Computed values

Compound	Case	Functional	Remark	W 4f7/2 BE (vs. EF, one-point calibration to experiment) [eV]	W 4f7/2 BE shift from the substrate signal [eV]	Initial-state contribution to the substrate-referenced tungsten 4f7/2 binding-energy shift [eV]	ΔBE_final(W 4f7/2) vs. substrate peak [eV]
bare (110)-oriented tungsten surface	surface W atom (bonded to 10 W, and to O of the adsorbate; 0.1 Å above the adsorbate-free surface's top heavy atom; one of 3 alike) beside reacted Si(nPr)(OMe)3 (split into C5H13O2Si (on W) and CH3O (on W)), adsorbate coverage of 0.67 per nm²	r2SCAN ΔSCF on r2SCAN+rVV10 geometries	its lab check passed, but had no case like this; other products may be lower	31.42	0.03	0.21	-0.18